First-principles data

Ag12TcAs3Se16 in Cm, (11-1)-oriented surface; r2SCAN+rVV10 (remark: perhaps lowered by a distortion); surface energy: 0.41 J/m2
TlCdClF2 in P4mm; r2SCAN+U, scaled to measurement; energy of Mn²⁺'s emission from r2SCAN+U: 2.13 eV
NdMg2SbO6 in R-3; HSE06 hybrid DFT (remark: 4f levels left out); theoretical least direct gap: 5.70 eV; theoretical band gap with spin-orbit coupling: 5.48 eV
NaNi2AlO6 in C2/m; r2SCAN meta-GGA; shear modulus: 46 GPa; Young's modulus: 116 GPa